Calculated properties

CsAgBr2 (Cmcm, #63) was studied in r2SCAN+rVV10, where its crystallographic density D_x equals 5.03 g cm⁻³, its energy relative to competing phases equals -6 meV/atom and its cohesive energy E_c equals 2.98 eV atom⁻¹.

barium diuranate (I4/mmm, #139) was studied in DFT (r2SCAN), where its crystallographic density D_x equals 8.12 g cm⁻³, its energy relative to competing phases equals 143 meV/atom and its cohesive energy E_c equals 6.52 eV atom⁻¹.

Sr2TeI2 (P-3m1) was studied in r2SCAN+rVV10, where its crystallographic density D_x equals 4.41 g cm⁻³, its energy relative to competing phases equals 9 meV/atom and its cohesive energy E_c equals 3.83 eV atom⁻¹.

Within DFT (r2SCAN), lithium metavanadate (R3c, #161) is found to have a crystallographic density D_x of 3.73 g cm⁻³, an energy relative to competing phases of 26 meV/atom and a cohesive energy E_c of 5.46 eV atom⁻¹. In the lab, LiVO3 (monoclinic, C2/c) shows a density of 3.0005 g/cm³.

Within DFT (r2SCAN), Ni9Bi (I4/mmm, #139) is found to have a crystallographic density D_x of 9.54 g cm⁻³, an energy relative to competing phases of 29 meV/atom, a cohesive energy E_c of 4.39 eV atom⁻¹ and a DOS at E_F of 1.17 per eV per atom.

MnFeB (Ima2) was studied in DFT (r2SCAN), where its crystallographic density D_x equals 7.14 g cm⁻³, its energy relative to competing phases equals 87 meV/atom, its cohesive energy E_c equals 4.92 eV atom⁻¹ and its DOS at E_F equals 0.57 per eV per atom.

Within r2SCAN+rVV10, LuInS3 (P63mc, #186) is found to have a crystallographic density D_x of 5.21 g cm⁻³, an energy relative to competing phases of 46 meV/atom and a cohesive energy E_c of 4.80 eV atom⁻¹.

Within DFT (PBE), yttrium diselenide (P4/nmm, #129) is found to have a crystallographic density D_x of 5.92 g cm⁻³, an energy relative to competing phases of 25 meV/atom, a cohesive energy E_c of 4.72 eV atom⁻¹ and a DOS at E_F of 0.15 per eV per atom.

ordered SrTe0.2S0.8 (I4/mmm, #139) was studied in DFT (r2SCAN), where its crystallographic density D_x equals 3.87 g cm⁻³ and its cohesive energy E_c equals 4.63 eV atom⁻¹.

CaGa2Te4 (I-4, #82) was studied in r2SCAN+rVV10, where its crystallographic density D_x equals 4.99 g cm⁻³, its energy relative to competing phases equals 75 meV/atom and its cohesive energy E_c equals 3.36 eV atom⁻¹.

Within DFT (r2SCAN), ZrNi3 (R-3m) (no spin) is found to have a crystallographic density D_x of 8.66 g cm⁻³, a cohesive energy E_c of 5.35 eV atom⁻¹ and a DOS at E_F of 0.293 per eV per atom. Experiment gives ZrNi3 (P63/mmc) a density of 8.3 g/cm³.

Within r2SCAN+rVV10, Gd2GeI2 (P-3m1, #164) is found to have a crystallographic density D_x of 6.38 g cm⁻³, an energy relative to competing phases of -45 meV/atom and a cohesive energy E_c of 4.50 eV atom⁻¹.

Within DFT (r2SCAN), IrBC4N4 (C2/m, #12) (non-spin-polarized) is found to have a crystallographic density D_x of 3.64 g cm⁻³ and a cohesive energy E_c of 6.24 eV atom⁻¹.

Within DFT (r2SCAN), Ti2NiAl3 (Cmcm, #63) is found to have a crystallographic density D_x of 4.41 g cm⁻³, an energy relative to competing phases of -3 meV/atom, a cohesive energy E_c of 4.68 eV atom⁻¹ and a DOS at E_F of 0.33 per eV per atom.

Within DFT (PBE), CsCrON (Imma) is found to have a crystallographic density D_x of 4.91 g cm⁻³, an energy relative to competing phases of 82 meV/atom, a cohesive energy E_c of 4.37 eV atom⁻¹ and a DOS at E_F of 0.46 per eV per atom.

Within DFT (PBE), NbVOCl5 (Cc, #9) is found to have a crystallographic density D_x of 2.77 g cm⁻³, an energy relative to competing phases of 63 meV/atom and a cohesive energy E_c of 4.35 eV atom⁻¹.

Within r2SCAN+rVV10, Cs2(OH)Br (P21/m, #11) is found to have a crystallographic density D_x of 4.06 g cm⁻³, an energy relative to competing phases of 22 meV/atom and a cohesive energy E_c of 3.33 eV atom⁻¹.

vanadium(III) chloride (R-3, #148) was studied in r2SCAN+rVV10, where its crystallographic density D_x equals 2.85 g cm⁻³, its energy relative to competing phases equals -54 meV/atom and its cohesive energy E_c equals 3.91 eV atom⁻¹. Experimentally, it has a density of 2.87 g/cm³ (X-ray density) and a cohesive energy of 3.76 eV per atom (heats of formation).

K3U4O12 (R-3m, #166) was studied in r2SCAN+U, where its crystallographic density D_x equals 6.72 g cm⁻³ and its energy relative to competing phases equals 23 meV/atom.

Within DFT (r2SCAN), delafossite YCuO2 (R-3m) is found to have a crystallographic density D_x of 5.00 g cm⁻³ and a cohesive energy E_c of 6.02 eV atom⁻¹.

AlRhO2 (R-3m, #166) was studied in DFT (r2SCAN), where its crystallographic density D_x equals 6.68 g cm⁻³, its cohesive energy E_c equals 5.85 eV atom⁻¹ and its DOS at E_F equals 0.48 per eV per atom.

Within DFT (PBE), TlAg3Te2 (Pm) is found to have a crystallographic density D_x of 7.15 g cm⁻³ and a cohesive energy E_c of 2.51 eV atom⁻¹.

PbAuF8 (P1) was studied in DFT (r2SCAN), where its crystallographic density D_x equals 6.63 g cm⁻³, its energy relative to competing phases equals 24 meV/atom and its cohesive energy E_c equals 2.84 eV atom⁻¹.

Within DFT (r2SCAN), Li4ZnF6 (C2, #5) is found to have a crystallographic density D_x of 3.38 g cm⁻³, an energy relative to competing phases of 23 meV/atom and a cohesive energy E_c of 4.18 eV atom⁻¹.

Within r2SCAN+U, CuNi2O3 (Immm, #71) is found to have a crystallographic density D_x of 6.89 g cm⁻³, an energy relative to competing phases of 98 meV/atom and a DOS at E_F of 0.69 per eV per atom.

Ta16PdSe2 (I4/mmm) (no spin) was studied in r2SCAN+rVV10, where its crystallographic density D_x equals 15.32 g cm⁻³, its cohesive energy E_c equals 7.74 eV atom⁻¹ and its DOS at E_F equals 0.824 per eV per atom.

UO2(O2)·4H2O (C2/c, #15) was studied in r2SCAN+rVV10, where its crystallographic density D_x equals 3.90 g cm⁻³, its energy relative to competing phases equals 18 meV/atom and its cohesive energy E_c equals 4.30 eV atom⁻¹. In the lab, it shows a density of 3.58 g/cm³ (studtite, synthetic, measured specific gravity).

Within DFT (r2SCAN), TiMo2C3 (P-3m1, #164) is found to have a crystallographic density D_x of 7.46 g cm⁻³, an energy relative to competing phases of 146 meV/atom, a cohesive energy E_c of 6.75 eV atom⁻¹ and a DOS at E_F of 0.54 per eV per atom.

Sr3MnFeO7 (I4mm, #107) was studied in r2SCAN+U, where its crystallographic density D_x equals 5.46 g cm⁻³, its energy relative to competing phases equals 12 meV/atom and its DOS at E_F equals 0.08 per eV per atom.

LiCoP3O9 (P21, #4) was studied in r2SCAN+U, where its crystallographic density D_x equals 3.24 g cm⁻³ and its energy relative to competing phases equals 5 meV/atom.

CsGaO2 (Fd-3m, #227) was studied in DFT (r2SCAN), where its crystallographic density D_x equals 5.24 g cm⁻³ and its cohesive energy E_c equals 4.26 eV atom⁻¹.

Within DFT (PBE), GaCrSe3 (Pnma) is found to have a crystallographic density D_x of 4.82 g cm⁻³, an energy relative to competing phases of -22 meV/atom and a cohesive energy E_c of 3.50 eV atom⁻¹.